First-principles data

Formula & Case & Method & Remark & Result \\
\hline
amorphous InGaZnO4 (cooled at 3 K/ps) & In atom (with a share of the trapped electrons; neighbours O at 2.09, 2.18, 2.23 and 2.28 Å; nearest metal Zn at 2.81 Å; 1.86 Å from the defect) at an O vacancy (charge 0; the missing O was bonded to 2 In and 1 Zn; nearest metals Zn at 1.6 Å, In at 1.9 Å, In at 1.9 Å, Ga at 3.3 Å and Zn at 3.6 Å) & r²SCAN & such values missed their lab check, which had only other elements; a learned potential made the glass & quadrupole coupling constant C_Q of ¹¹⁵In 129 MHz; η (EFG) 0.79 \\
amorphous oxide of In and Ga in the atomic ratio 2:1 & In atom (bonded to 5 O and 1 H; to 6 O without the defect; 1.98 Å from the defect) at an O vacancy holding one H (charge +1; as H on metal; the missing O was bonded to 2 In and 1 Ga; nearest metals Ga at 1.9 Å, In at 2.0 Å, In at 2.1 Å, Ga at 3.4 Å and In at 3.6 Å) & HSE06 on r2SCAN geometries & such values missed their lab check, which had only other elements; a learned potential made the glass; the sign means little, as η is near 1 & quadrupole coupling constant C_Q of ¹¹⁵In -284 MHz \\
amorphous In-Zn oxide (In:Zn = 5:1) & In atom (bonded to 5 O at 2.10 to 2.33 Å), defect-free, quenched sample 1 & r²SCAN & such values missed their lab check, which had only other elements; a learned potential made the glass & quadrupole coupling constant C_Q of ¹¹⁵In -276 MHz; η (EFG) 0.58 \\
amorphous phase of In-Ga-Zn-O with 5:1:3 cation stoichiometry & In atom (neighbours O at 2.03, 2.03, 2.09, 2.34 and 2.40 Å; nearest metal Ga at 3.03 Å; 3.08 Å from the defect) at interstitial H (charge +1; as a hydroxyl; nearest metals Zn at 2.4 Å, In at 2.7 Å, In at 2.9 Å, In at 2.9 Å and In at 2.9 Å) & r²SCAN & such values missed their lab check, which had only other elements; a learned potential made the glass; includes a lasting rearrangement of the glass & quadrupole coupling constant C_Q of ¹¹⁵In 360 MHz; η (EFG) 0.64 \\
amorphous phase of In-Ga-Zn-O with 2:2:1 cation stoichiometry & In atom (bonded to 6 O; 3.94 Å from the defect) at interstitial H (charge -1; as H on metal; nearest metals Zn at 1.9 Å, In at 1.9 Å, In at 2.1 Å, In at 3.2 Å and In at 3.3 Å) & LAK on r2SCAN geometries & such values missed their lab check, which had only other elements; a learned potential made the glass; usually not the lowest form at this charge & quadrupole coupling constant C_Q of ¹¹⁵In -102 MHz \\
amorphous phase of In-Ga-Zn-O with 1:1:4 cation stoichiometry & In atom (neighbours O at 2.10, 2.13, 2.13, 2.17 and 2.19 Å; nearest metal Ga at 2.98 Å; 2.29 Å from the defect) at an O vacancy (charge +2; the missing O was bonded to 1 In, 1 Ga and 1 Zn; nearest metals In at 2.3 Å, Zn at 2.5 Å, Ga at 2.7 Å, In at 3.4 Å and In at 3.5 Å) & LAK on r2SCAN geometries & such values missed their lab check, which had only other elements; a learned potential made the glass & quadrupole coupling constant C_Q of ¹¹⁵In 307 MHz; η (EFG) 0.13 \\
amorphous phase of In-Ga-Zn-O with 3:1:1 cation stoichiometry & In atom (bonded to 5 O at 2.12 to 2.17 Å), defect-free, melt-quenched sample 3 & r²SCAN & such values missed their lab check, which had only other elements; a learned potential made the glass & quadrupole coupling constant C_Q of ¹¹⁵In 224 MHz; η (EFG) 0.37 \\
amorphous In2O3 & In atom (bonded to 6 O at 2.07 to 2.27 Å), defect-free, quenched sample 3 & r²SCAN & such values missed their lab check, which had only other elements; a learned potential made the glass & quadrupole coupling constant C_Q of ¹¹⁵In -147 MHz; η (EFG) 0.83 \\
amorphous phase of In-Ga-Zn-O with 3:2:1 cation stoichiometry & In atom (with a share of the trapped electrons; neighbours O at 2.13, 2.17 and 2.18 Å; nearest metal In at 2.87 Å; 2.81 Å from the defect) at interstitial H (charge -1; as a hydroxyl; nearest metals Zn at 2.5 Å, Ga at 2.5 Å, In at 2.7 Å, In at 2.8 Å and Ga at 3.0 Å) & HSE06 on r2SCAN geometries & such values missed their lab check, which had only other elements; a learned potential made the glass; metals trap two of the electrons, and in HSE06 such forms are almost never as stable as charge +1; the sign means little, as η is near 1 & quadrupole coupling constant C_Q of ¹¹⁵In -247 MHz; η (EFG) 0.89 \\
amorphous phase of In-Ga-Zn-O with 10:1:1 cation stoichiometry & In atom (neighbours O at 2.08, 2.10, 2.13, 2.14 and 2.42 Å; nearest metal In at 3.16 Å; 3.72 Å from the defect) at interstitial H (charge +1; as a hydroxyl; nearest metals In at 2.6 Å, In at 2.6 Å, In at 3.0 Å, In at 3.1 Å and In at 3.2 Å) & LAK on r2SCAN geometries & such values missed their lab check, which had only other elements; a learned potential made the glass; includes a lasting rearrangement of the glass & quadrupole coupling constant C_Q of ¹¹⁵In -248 MHz; η (EFG) 0.68 \\
amorphous In-Ga-Zn oxide (In:Ga:Zn = 1:2:1) & In atom (bonded to 6 O; 3.52 Å from the defect) at an O vacancy holding one H (charge -1; as H on metal; the missing O was bonded to 1 In, 2 Ga and 1 Zn; nearest metals Ga at 1.8 Å, In at 2.0 Å, In at 2.2 Å, Zn at 2.5 Å and In at 3.2 Å) & LAK on r2SCAN geometries & such values missed their lab check, which had only other elements; a learned potential made the glass; the structure isn't a minimum in HSE06; metals trap two of the electrons, and in HSE06 such forms are almost never as stable as charge +1 & quadrupole coupling constant C_Q of ¹¹⁵In -408 MHz \\
amorphous phase of In-Ga-Zn-O with 2:1:2 cation stoichiometry & In atom (bonded to 5 O; to 6 O without the defect; 3.75 Å from the defect) at an O vacancy holding two H (charge 0; as two H on metals; the missing O was bonded to 2 In, 1 Ga and 1 Zn; nearest metals Zn at 1.9 Å, In at 2.2 Å, Ga at 2.3 Å, In at 2.6 Å and Zn at 3.1 Å) & LAK on r2SCAN geometries & such values missed their lab check, which had only other elements; a learned potential made the glass; includes a lasting rearrangement of the glass & quadrupole coupling constant C_Q of ¹¹⁵In -334 MHz \\
amorphous phase of In-Ga-Zn-O with 3:1:2 cation stoichiometry & In atom (bonded to 5 O; to 6 O without the defect; 2.48 Å from the defect) at an O vacancy holding one H (charge +1; as H on metal; the missing O was bonded to 2 In and 2 Zn; nearest metals Zn at 1.8 Å, In at 2.1 Å, In at 2.5 Å, Zn at 2.6 Å and In at 3.1 Å) & r²SCAN & such values missed their lab check, which had only other elements; a learned potential made the glass; the sign means little, as η is near 1 & quadrupole coupling constant C_Q of ¹¹⁵In -217 MHz; η (EFG) 0.96 \\
amorphous phase of In-Ga-Zn-O with 2:1:3 cation stoichiometry & In atom (bonded to 6 O at 2.10 to 2.61 Å), defect-free, melt-quenched sample 1 & HSE06 on r2SCAN geometries & such values missed their lab check, which had only other elements; a learned potential made the glass; the sign means little, as η is near 1 & quadrupole coupling constant C_Q of ¹¹⁵In -155 MHz \\
amorphous phase of In-Ga-Zn-O with 2:1:1 cation stoichiometry & In atom (bonded to 5 O; 2.15 Å from the defect) at an O vacancy holding one H (charge -1; as H on metal; the missing O was bonded to 1 In, 1 Ga and 1 Zn; nearest metals In at 2.2 Å, In at 2.6 Å, Ga at 3.3 Å, Zn at 3.6 Å and Ga at 3.8 Å) & HSE06 on r2SCAN geometries & such values missed their lab check, which had only other elements; a learned potential made the glass; it may ionize in a larger cell; metals trap two of the electrons, and in HSE06 such forms are almost never as stable as charge +1; includes a lasting rearrangement of the glass & quadrupole coupling constant C_Q of ¹¹⁵In 321 MHz \\
amorphous oxide of In and Ga in the atomic ratio 3:1 & In atom (bonded to 6 O at 2.12 to 2.23 Å), defect-free, melt-quenched sample 1 & LAK on r2SCAN geometries & such values missed their lab check, which had only other elements; a learned potential made the glass & quadrupole coupling constant C_Q of ¹¹⁵In -32 MHz \\
amorphous In-Ga-Zn oxide (In:Ga:Zn = 1:3:6) & In atom (bonded to 4 O and 1 H; to 5 O without the defect; 1.83 Å from the defect) at an O vacancy holding two H (charge 0; as two H on metals; the missing O was bonded to 1 In, 1 Ga and 1 Zn; nearest metals Ga at 2.2 Å, Zn at 2.2 Å, In at 2.3 Å, Zn at 3.3 Å and Zn at 3.5 Å) & HSE06 on r2SCAN geometries & such values missed their lab check, which had only other elements; a learned potential made the glass & quadrupole coupling constant C_Q of ¹¹⁵In 236 MHz \\
amorphous oxide of In and Ga in the atomic ratio 1:1 & In atom (bonded to 5 O at 2.05 to 2.19 Å) (the higher in coupling of 2 such), defect-free, melt-quenched sample 3 & LAK on r2SCAN geometries & such values missed their lab check, which had only other elements; a learned potential made the glass & quadrupole coupling constant C_Q of ¹¹⁵In 255 MHz \\
amorphous In-Zn oxide (In:Zn = 2:1) & In atom (bonded to 5 O at 2.05 to 2.28 Å), defect-free, quenched sample 1 & r²SCAN & such values missed their lab check, which had only other elements; a learned potential made the glass & quadrupole coupling constant C_Q of ¹¹⁵In -224 MHz; η (EFG) 0.18 \\
amorphous In-Ga-Zn oxide (In:Ga:Zn = 4:1:1) & In atom (neighbours O at 2.06, 2.25, 2.26, 2.27 and 2.29 Å; H at 1.83 Å; nearest metal Zn at 3.12 Å; 1.83 Å from the defect) at interstitial H (charge -1; as H on metal; nearest metals In at 1.8 Å, In at 2.0 Å, In at 2.9 Å, In at 3.0 Å and Ga at 3.0 Å) & LAK on r2SCAN geometries & such values missed their lab check, which had only other elements; a learned potential made the glass; usually not the lowest form at this charge & quadrupole coupling constant C_Q of ¹¹⁵In -335 MHz; η (EFG) 0.26 \\
amorphous oxide of In and Ga in the atomic ratio 1:5 & In atom (bonded to 6 O; 3.95 Å from the defect) at an O vacancy holding one H (charge +1; as H on metal; the missing O was bonded to 3 Ga; nearest metals Ga at 1.8 Å, Ga at 2.2 Å, Ga at 2.3 Å, Ga at 2.8 Å and Ga at 3.4 Å) & LAK on r2SCAN geometries & such values missed their lab check, which had only other elements; a learned potential made the glass; the sign means little, as η is near 1 & quadrupole coupling constant C_Q of ¹¹⁵In -129 MHz \\
amorphous phase of In-Ga-Zn-O with 5:1:6 cation stoichiometry & In atom (bonded to 6 O at 2.06 to 2.33 Å), defect-free, melt-quenched sample 1 & HSE06 on r2SCAN geometries & such values missed their lab check, which had only other elements; a learned potential made the glass & quadrupole coupling constant C_Q of ¹¹⁵In -186 MHz \\
amorphous In-Ga-Zn oxide (In:Ga:Zn = 1:1:2) & In atom (bonded to 5 O; 2.47 Å from the defect) at an O vacancy (charge 0; the missing O was bonded to 2 In and 2 Zn; nearest metals Zn at 1.7 Å, In at 1.8 Å, In at 2.5 Å, Zn at 2.6 Å and Zn at 3.5 Å) & LAK on r2SCAN geometries & such values missed their lab check, which had only other elements; a learned potential made the glass & quadrupole coupling constant C_Q of ¹¹⁵In 213 MHz \\
amorphous oxide of In and Zn in the atomic ratio 1:2 & In atom (bonded to 5 O at 2.11 to 2.19 Å), defect-free, melt-quenched sample 1 & LAK on r2SCAN geometries & such values missed their lab check, which had only other elements; a learned potential made the glass & quadrupole coupling constant C_Q of ¹¹⁵In 208 MHz \\